Calculated properties

gas-phase ion-pair formation e⁻ + BBr3(NHMe2) → BBr3⁻ + HNMe2⁺ + e⁻ / PBE0-D3(BJ)//ωB97X-D3(BJ) (remark: not checked against measurements) / thermochemical threshold energy at 0 K 8.55 eV
the reaction 4 TiF4(g) + 6 SiH2Cl2(g) → TiSi2(s) + 3 TiCl4(g) + 4 SiF4(g) + 6 H2(g) / RPBE//rev-vdW-DF2 (remark: this method missed its lab check, putting depositions too far uphill) / electronic reaction energy -2.79 eV / reaction free energy with each gas at 1 bar (200 °C) -3.60 eV / reaction free energy with each gas at 1 bar (300 °C) -3.73 eV / reaction free energy with each gas at 1 bar (400 °C) -3.89 eV
gas-phase ligand exchange Ru(EtCp)(dmpd) + AlCl3 → Ru(dmpd)Cl + Al(EtCp)Cl2, dmpd: 2,4-dimethylpentadienyl / PW6B95-D3(BJ)//ωB97X-D3(BJ) (remark: not checked against measurements; a lower saddle may exist) / transition-state enthalpy at 298 K (relative to the separated reactants, singlet path, step 1 of 2) 28.6 kJ/mol
monoclinic ZrO2 [P21/c], Ga on Zr's site next to a vacancy of O, charge +2, spin 1/2, on the O site with 3 Zr at a mean 2.09 Å, about C1 symmetry, nucleus: Zr with 7 O at 2.03 to 2.68 Å, 2.68 Å from the atom with the most spin / PBEsol on HSE06 geometries (remark: the isotropic part is numerically unsure by about 3 MHz; the isotropic part lacks core polarization) / isotropic ⁹¹Zr hyperfine coupling a 2.66 MHz
A-type La2O3, N at the O position, net spin 0 μB at charge +1 and 1 μB at charge 0, in a metastable form at charge 0 / DD-r2SCAN (remark: one charge is never the lowest (negative U); the host also self-traps holes; such values missed their lab check) / emission width at 0 K (hole capture at charge 0) 0.44 eV
reaction Mo(C6H6)(CO)3* + O* → Mo(cyclo[CCHCHCHCHCH])(CO)3* + OH* on Mo(110) precovered with 9.1 O per nm², 1.75 nm² cell / RPBE//rev-vdW-DF2 (remark: the barrier may be far too high, as the path may not begin at the reactant's lowest pose; the clean surface's cell may differ in width; it binds differently on the clean surface) / energy of the transition state less that on the clean surface, both relative to the gas 2.17 eV
InGaZnO4 [P2/m], Hf on In's site next to Zn on Ga's site, Ga and Zn ordered in rows, charge +1, spin 1/2, on the In site with 6 O at a mean 2.19 Å, about Cs symmetry, nucleus: Zn with 4 O at 1.96 to 1.99 Å, part of the defect, 2.64 Å from the atom with the most spin / PBEsol on HSE06 geometries (remark: not a gapped ground state in this method; the isotropic part lacks core polarization) / isotropic ⁶⁷Zn hyperfine coupling a -7.25 MHz / axial ⁶⁷Zn hyperfine coupling b (A∥ = a + 2b) 2.24 MHz
acetylacetone (enol) adsorbed on AlN(0001), with OH on three in four of the top Al atoms and H2O on the rest, coverage 1.00 per nm², intact / ωB97M-V//r2SCAN+rVV10 (remark: not checked against measurements; the slab has an unscreened polarization field; the surface is metastable, as it has a lower form) / adsorption energy (negative if bound) -0.69 eV
the reaction WBr5* + H* → WBr4* + HBr* on Si-terminated tetragonal WSi2(112) precovered with 7.2 H per nm², 1.24 nm² cell / rev-vdW-DF2 (remark: the barrier may be too high, as the path starts above the reactants' lowest state; the layer rearranges into a higher form than its reference, and a lower one may exist) / W-Br distance in the transition state (breaking bond) 3.51 Å / Br-H distance in the transition state (forming bond) 1.50 Å / magnitude of the transition state's imaginary frequency (rigid slab) 52 cm-1 / net Bader charge on the adsorbate in the transition state -0.64 e / zero-point correction to the forward barrier -0.07 eV
Si(100)-(2×1), with one Cl on each dimer atom, etch step (*Si)2(*SiCl)SnCl + Cl2(g) → (*Si)2SnCl2 + *SiCl2 (Cl2 breaking the Sn-Si dimer bond; Sn in place of the reacting Si atom), 1.18 nm² cell / HSE06-D3(BJ)//r2SCAN+rVV10 (remark: r2SCAN+rVV10 missed its lab check on barriers; a lower path may exist; a spin crossing wasn't calculated; a state is metallic, and so sensitive to the k-mesh; its electronic state is in doubt; other bonds change too; the product isn't quite the equation's) / reverse barrier 2.69 eV
elementary step Mo(PF3)* → Mo* + PF3* on the Si-terminated Mo5Si3(110) slab / harmonic transition-state theory on RPBE//rev-vdW-DF2 / log10 of the backward rate constant in s⁻¹ (300 °C, per site at unit coverages) 4.9
polar orthorhombic (Pca21) ZrO2 with uncompensated vacancies on 3.12% of the O sites, (111) film at -2% biaxial strain, Zr32O62 cell, uniform polarization reversal with oxygen crossing the cation planes, through Pbcm / LDA (remark: not checked against measurements) / switching barrier 87.1 meV per formula unit / energy of the reversed state relative to the start, with the dopants left in place -0.4 meV per formula unit / spontaneous polarization (half the charge switched along c) 60.9 μC/cm²
monoclinic HfO2 [P21/c], Ca on Hf's site next to interstitial Cu, in its lowest form at each charge / r²SCAN (remark: not checked against measurements) / relaxation volume (charge +1, Fermi level at the valence band top) 12.7 Å³ / relaxation volume (charge +1, Fermi level at the conduction band bottom) 13.6 Å³ / slope of the formation energy with tensile biaxial strain in the (001) plane (charge +1, Fermi level at the valence band top) -219 meV/% / slope of the formation energy with tensile strain under uniaxial stress along [100] (charge +1, Fermi level at the valence band top) -123 meV/%
zinc-blende AlAs [F-43m], Ti on Al's site, net spin 0 μB at charge +1 and 1 μB at charge 0 / HISS / mass-weighted displacement ΔQ between the charge states (+1/0) 1.50 amu^½ Å / largest displacement of an atom between the charge states (+1/0) 0.07 Å
the gas-phase dissociative electron attachment e⁻ + FeCp(CO) → Fe(CO) + Cp⁻ / CCSD(T)//ωB97X-D3(BJ) (remark: not checked against measurements; some of this molecule's thresholds have a large triples correction; a ground state's spin is unsure) / thermochemical threshold energy at 0 K 2.59 eV
PH3 adsorbed on the bare (110) facet of Cu, coverage 0.93 per nm², intact / r2SCAN+rVV10 / net Bader charge on the adsorbate 0.04 e / work function change on adsorption -0.57 eV
H diffusion toward the bulk at the Ru(10-10) surface, the most weakly bound atom of an adsorbed layer of 14.4 H atoms/nm² (10 per cell), with the others left on the surface, from its most stable site up to 2.15 Å deep to that 2.15 to 4.3 Å deep, no tunneling / rev-vdW-DF2 + harmonic transition-state theory (remark: not checked against measurements) / log10 of the rate constant in s⁻¹ (200 °C) 4.9 / log10 of the rate constant in s⁻¹ (300 °C) 6.3 / log10 of the rate constant in s⁻¹ (400 °C) 7.3
amorphous ternary oxide containing indium and zinc in a mole ratio of 1 to 5, O atom (bonded to 4 Zn at 1.96 to 2.04 Å) (the lower in coupling of 2 such), defect-free, quenched sample 5 / r2SCAN with semicore states (remark: such values missed their lab check; a learned potential made the glass; the sign means little, as η is near 1) / quadrupole coupling C_Q of ¹⁷O -2.55 MHz
P vacancy point defect near the junction of InP(001) and In0.5Ga0.5As lattice-coherent with it in the plane, 2.3 Å into the InP from interface 1, at a site bonded to 4 In / TASK (remark: one site in one model; one charge is only metastable; the same calculation in HSE06 missed its lab check) / transition level above valence band of In0.5Ga0.5As (+3/+2) -0.23 eV / transition level above valence band of In0.5Ga0.5As (+3/+1) -0.50 eV / transition level above valence band of In0.5Ga0.5As (+2/+1) -0.76 eV
amorphous Al2O3 film on amorphous InGaZnO4, O atom (bonded to 1 Ga at 1.89 Å and 2 In at 2.06 to 2.12 Å; 4.4 Å from the defect's centre; 4.4 Å into the amorphous InGaZnO4 from the interface) at C on O's site with added H (charge +5; 2.7 Å into the amorphous InGaZnO4 from the interface) in a stack / HSE06 ΔSCF (remark: atoms' shifts narrowly missed their lab check; one small model of the interface; includes a wider rearrangement of the stack; atoms move off their sites) / core-level O 1s binding-energy shift (relative to the same atom without the defect) 0.89 eV
bare Ta(110), C atom (in CH3; bonded to 3 H, and to 3 Ta of the surface; one of 2 alike) of reacted InMe3 (split into CH3In (on Ta) and 2 × CH3 (on Ta)), coverage 0.81 per nm² / r2SCAN on r2SCAN+rVV10 geometries (remark: other products may be lower) / Bader charge of C (ground state) -0.67 e / Bader charge of C (with the core hole, counting its charge) -1.35 e / adsorbate's gain of Bader electrons with the core hole (which overstates the charge transfer) 0.57 / range of the initial-state C 1s shifts over the like atoms (highest less lowest) 0.06 eV
MgAl2O4 spinel [Fd-3m], Pt on Al's site / r²SCAN (remark: this charge state isn't settled) / distance from the Pt atom to its nearest neighbour, O (charge +2) 1.99 Å / displacement of the Pt atom from the lattice site (charge +2) 0.01 Å / distance from the Pt atom to its nearest neighbour, O (charge +1) 2.02 Å / displacement of the Pt atom from the lattice site (charge +1) 0.00 Å / distance from the Pt atom to its nearest neighbour, O (charge 0) 2.05 Å / displacement of the Pt atom from the lattice site (charge 0) 0.02 Å
4H-SiC [P63mc, No. 186], Sc at the Si position adjacent to an interstitial O atom, 4H polytype, charge -3, on the Si site with 4 C at 1.88 to 1.89 Å, atom: Sc with 1 O at 1.98 Å and 4 C at 2.15 to 2.23 Å, part of the defect / r²SCAN / Bader charge of Sc (ground state) 1.75 e
ZrSiO4 [I41/amd, No. 141], La at the Zr position adjacent to a missing O atom, charge +2, spin 1/2, about C1 symmetry, nucleus: Si with 4 O at 1.60 to 1.65 Å, 1.65 Å from the atom with the most spin / PBEsol on HSE06 geometries (remark: the defect's images may have set the spin's place) / net spin on the atom (in its Voronoi cell) -0.006 electrons
SiO2 glass of ordinary density modelled by the bond-switching method, reaction Si-O + HCl → Si-Cl + H-O of one molecule with one Si-O bond, at one 1.61 Å bond picked as typical, with the attacked Si bonded to 4 O, and the leaving O to 2 Si at an angle of 146° to the bond / r2SCAN on r2SCAN+rVV10 geometries (remark: not checked against measurements; the glass is a bond-switching model) / energy of the molecule beside the bond before it reacts (relative to the free gas and the empty glass) 0.97 eV
lateral Ti diffusion within the coincidence-lattice interface of Cu(111) on N-terminated TiN(111), matched at 4:3 surface cells, rotated by 30°, TiN strained by -2.4% and -2.4% / PBEsol (remark: the same calculation in r2SCAN missed its lab check; an idealized interface) / segregation energy from its most stable site in bulk Cu (negative if bound) -2.75 eV
a-MgSiO3, reaction Mg-O + HCl → Mg-Cl + H-O of one molecule with one Mg-O bond, lowest found in a search over such bonds / r2SCAN+rVV10 (remark: this method missed its lab check on reaction energies; a learned potential made the glass; the search is unsure in glasses with a metal; the attacked bond doesn't fully break) / reaction energy (from the free gas and the empty glass, negative if favourable) -1.76 eV
sinoite (Si2N2O), vanadium at the Si position, charge 0, spin 1/2, about C1 symmetry, nucleus: Si with 1 O at 1.62 Å and 3 N at 1.70 to 1.73 Å, 3.01 Å from the atom with the most spin / HSE06 (remark: the isotropic part lacks core polarization) / principal ²⁹Si hyperfine value (smallest in size) -8.74 MHz / principal ²⁹Si hyperfine value (middle in size) -9.19 MHz / principal ²⁹Si hyperfine value (largest in size) -13.0 MHz
Rh [Fm-3m, No. 225], (111) cleavage with Ru replacing Rh atoms at the fracture plane, 4.0 Ru per nm² or 1 per 4 primitive cells of the plane, neutral cell, cut between atomic planes 2.19 Å apart / r2SCAN+rVV10 on r2SCAN geometries (remark: not checked against measurements; may be of another magnetic state; r2SCAN probably overstates the clean faces' magnetism) / change in the rigid work of separation per Ru atom (from the pure crystal's) 0.31 eV / peak traction (in rigid separation, estimated at r2SCAN's peak opening) 38.6 GPa / relative change in the peak traction (from the pure crystal's, estimated at r2SCAN's peak opening) 4.0 %
BAs (F-43m) with a substitutional selenium concentration of 1.1×10²¹ cm⁻³ (3.12% of the arsenic sublattice), periodic array of neutral dopants, at the undoped r2SCAN lattice, no spin-orbit coupling / HSE06 on r2SCAN geometries (remark: not checked against measurements) / Fermi level above the conduction band edge (undoped host with as many electrons in rigid bands) 0.307 eV / density of states at the Fermi level (undoped host with as many electrons in rigid bands) 6.7e+21 per eV per cm³
TiAlN2 [I41/amd], He trapped at a vacancy of Al, He next to 6 N and 4 Al, one Ti atom moved from its own site to a site of Al, including the vacancy's formation, He taken from He gas, removed Al referred to the pure element / r2SCAN+rVV10 on rescaled r2SCAN geometries (remark: not checked against measurements) / solution energy (without zero-point energy) 2.24 eV / solution energy (with zero-point energy from r2SCAN) 2.35 eV
Ti5Si3 [P63/mcm, No. 193], vanadium diffusion by exchange with a vacancy, on Ti's site, paired with a vacancy of Ti / RPBE on r2SCAN geometries (remark: not checked against measurements; activation energies built on it missed their lab check) / migration barrier (along [001]) 2.88 eV / upper bound on the migration barrier (in all three dimensions) 3.41 eV / top of the highest hop in which the guest moves (above the lowest guest-vacancy pair) 2.20 eV